Simulation summary

formula, symmetry, system, method, remark, result
3C-silicon carbide, F-43m, "ruthenium incorporated on the silicon sublattice (RuSi), 3C, charge +1, S = 1/2, approx. D_2d symmetry", r2SCAN on HSE06 geometries, -, total spin-up minus spin-down population of the C atoms 0.20 electrons; total spin-up minus spin-down population of the Ru atoms 0.65 electrons; total spin-up minus spin-down population of the Si atoms 0.15 electrons
monoclinic HfO2, P21/c, "C on O's site next to Lu on Hf's site, charge 0, spin 1/2, on the O site with 3 Hf at a mean 2.08 Å, about C1 symmetry", r2SCAN on HSE06 geometries, -, total spin-up minus spin-down population of the C atoms 0.72 electrons; total spin-up minus spin-down population of the Hf atoms 0.07 electrons; total spin-up minus spin-down population of the Lu atoms 0.00 electrons; total spin-up minus spin-down population of the O atoms 0.22 electrons
baddeleyite (zirconium dioxide), -, "carbon-titanium pair (CO–TiZr), net charge +1, electron spin 1/2, host O site with 3 bonds to Zr averaging 2.09 Å, symmetry close to C1", DD-PBE0 on HSE06 geometries, this charge is never the stable one, total spin-up minus spin-down population of the C atoms 0.59 electrons; total spin-up minus spin-down population of the O atoms 0.25 electrons; total spin-up minus spin-down population of the Ti atoms 0.09 electrons; total spin-up minus spin-down population of the Zr atoms 0.07 electrons